We ran GGA-PBEsol on MnFeZn4 (P4/mmm) (+0.8% uniaxial strain along [100]) and found that its DOS near EF (about ±0.2 eV) is 0.489 states/eV per atom, its electron spin polarization in an energy window around EF is -20.59 %, its largest single-site spin moment (m_max) is 2.644 Bohr magnetons, its total energy per atom referenced to zero strain is 0.366 meV/atom and its uniaxial tensile stress (negative in compression) is 1.027 GPa.